DFT results

At the PBE+D3 level, ordered Ge0.5Si0.5O2 [P-42_1m, No. 113] shows a calculated band gap of 2.69 eV.